Computed values

crystal, symmetry, case, theory, result
Cu₂PdGeO₅, P2/m, -, r²SCAN, formation energy -1.06 eV/atom
LaSi₂N₃, P2₁/c, no spin, r²SCAN, density 4.72 g/cm³; cohesive energy 5.97 eV/atom
Ti₂TaMn₃Ge₃, Amm2, -, r²SCAN, shear modulus 82 GPa; Young's modulus 204 GPa
Ti₃Mo, R-3m, -, r²SCAN, volume 16.6 Å³/atom
AgAlI₄, I-4, -, HSE, calculated band gap 4.10 eV
PbGeO₄, P2/c, (021) slab, r²SCAN, surface energy 1.03 J/m2
Sn3Se5, P21/m, -, r²SCAN+rVV10, density 5.77 g/cm³; energy above competing phases 14 meV/atom; cohesive energy 3.43 eV/atom
V₅Mn₄Al₂Si, P-3m1, -, r²SCAN, density 5.86 g/cm³; energy above competing phases 72 meV/atom; cohesive energy 4.35 eV/atom; states at Fermi level 0.20 per eV per atom
Ca₃C₃Te, Cmcm, -, r²SCAN+rVV10, volume 22.5 Å³/atom
SnGe2Sb, P-3m1, -, r²SCAN+rVV10, formation energy 0.03 eV/atom
W26S53, Pm, -, r²SCAN+D4, shear modulus 36 GPa; Young's modulus 87 GPa
AlNb₂O₆, P4₂/mnm, "double counting: following, bands: pbesol, kelvin: 600", "PBEsol+DMFT at 600 K, paramagnetic", "paramagnet's gap by DMFT 0.0 eV; mass enhancement by DMFT 1.80; electronic heat capacity coefficient γ by DMFT, per formula unit 21.1 mJ/(mol K²); paramagnet's largest lasting local moment along one axis by DMFT 0.30 μB; largest instantaneous local moment along one axis by DMFT 1.41 μB"
V₂As₂O₇, I4₁md, -, r²SCAN+U, formation energy -1.80 eV/atom
Sc₂NbO₅, Pnnm, -, r²SCAN, density 4.19 g/cm³; energy above competing phases 76 meV/atom; cohesive energy 6.99 eV/atom
Sr₂Co₂ScN₃, P2/m, -, r²SCAN, net magnetic moment 0.00 μB/atom
BaMn₃S₄, Pbcm, -, r²SCAN, largest atomic moment 4.02 μB; magnetisation 0.00 T; lead of parallel spins over the best other order -336 meV per magnetic atom